{"formula": "adsorbed nickel atom on freestanding single-layer WSe₂ (2H phase) under a biaxial tensile strain of 4%", "xc": "rev-vdW-DF2", "remark": "the same atoms are lower as another defect; not checked against measurements", "neutral-state formation energy with face-centred cubic nickel as the reference phase [eV]": 1.88}
{"formula": "substitutional Ca on the Mo site in freestanding 2H-MoS₂ monolayer", "xc": "r²SCAN+rVV10", "remark": "not checked against measurements", "neutral defect formation energy E_f with respect to fcc calcium and bcc molybdenum [eV]": 2.97}
{"formula": "an adatom of Cs on free-standing monolayer h-BN", "xc": "rev-vdW-DF2", "remark": "the electrons may not be bound; not checked against measurements", "defect formation energy in the neutral charge state, with the Cs chemical potential set by bcc Cs [eV]": 0.45}
{"formula": "substitutional W on the Te site in freestanding 2H-MoTe₂ monolayer", "xc": "HSE06", "remark": "a lower bound, as the guest's own compounds aren't counted; not checked against measurements", "E_form of the neutral defect, Mo-rich, W reference: bcc bulk [eV]": 4.30, "E_form of the neutral defect, Te-rich, W reference: bcc bulk [eV]": 4.80}
{"formula": "Si_Se point defect in suspended monolayer 1T-HfSe₂", "xc": "HSE06", "remark": "not checked against measurements", "formation energy when neutral (from diamond-structure Si and solid Se) [eV]": 4.69}
{"formula": "an adatom of In on free-standing monolayer 1T-ZrS2", "xc": "HSE06", "remark": "depends on the cell's size; not checked against measurements", "charge-neutral formation energy relative to the elemental solid of In [eV]": 0.22}
{"formula": "substrate-free 1L-TiS₃ with one adsorbed H atom", "xc": "HSE06", "remark": "depends on the cell's size; the same atoms are lower as another defect; not checked against measurements", "neutral defect formation energy referenced to H₂ gas [eV]": 0.90}
{"formula": "vanadium on W's site in free-standing monolayer WSi2N4", "xc": "r²SCAN+rVV10", "remark": "not checked against measurements", "formation energy for q = 0, chemical potentials from bcc V and bcc W [eV]": -0.19}
{"formula": "substitutional P at the S site in a freestanding 2H-WS₂ monolayer under a tensile biaxial strain of 4%", "xc": "rev-vdW-DF2", "remark": "not checked against measurements", "formation energy when neutral (from black P and α-S) [eV]": 1.68}
{"formula": "Os at the Pd site of monolayer PdSe₂ in the pentagonal phase (free-standing)", "xc": "r²SCAN+rVV10", "remark": "a lower bound, as the guest's own compounds aren't counted; not checked against measurements", "neutral-state formation energy at Se-rich chemical potentials, with hexagonal close-packed osmium as the Os source [eV]": 2.30, "neutral-state formation energy at Pd-rich chemical potentials, with hexagonal close-packed osmium as the Os source [eV]": 2.81}
{"formula": "F on Sb's site in free-standing monolayer antimonene (buckled honeycomb)", "xc": "rev-vdW-DF2", "remark": "depends on the cell's size; the same atoms are lower as another defect; not checked against measurements", "ΔHf(q = 0) vs F₂ gas and solid Sb [eV]": -1.89, "E_f^neutral (μ_Sb from the monolayer, other species from the elements) [eV]": -1.69}